First-principles data

Compound; Symmetry; Case; Theory; Remark; Result
Cu3Au-type Cu3Pd; -; uniaxial strain ∥ [110]: +1.5%, transverse dimensions constant; WC; doubtful: the k-mesh, or the interpolation on it, may be too coarse; "DOS within ~0.2 eV of EF 0.370 states/eV per atom; Fermi-surface average of vF 7.003 10⁵ m/s"
orthorhombic Al2YN3; Amm2; -; r2SCAN; -; harmonic mean of the directional hole effective masses 0.375 m_0
monoclinic SnVTeS2Se; Cm; at the lattice parameters of NbSnTeS2Se; PBEsol+DMFT; -; computed Eg 0.00 eV
orthorhombic NbPb2AlO6; Amm2; -; MACE-MPA-0 (machine-learned potential); without LO-TO splitting; top zone-centre optical mode 649 cm-1
rhombohedral NiCo2Ru5; R-3m; -; SCAN+rVV10; doubtful: it includes the strain energy of another functional's geometry; formation enthalpy 0.32 eV per atom
orthorhombic Na6O2ClBr; Cmmm; -; WC; doubtful: it includes the strain energy of another functional's geometry; formation enthalpy -1.45 eV per atom
rhombohedral BiCrTe2; R-3m; external pressure of 1.5 GPa; r2SCAN; -; "DOS within ~0.4 eV of EF 0.293 states/eV per atom; maximum local spin moment 3.138 Bohr magnetons"
tetragonal Ga2Ir2Mg; P4/mbm; external pressure of 1.5 GPa; WC; -; DOS within ~0.2 eV of EF 0.249 states/eV per atom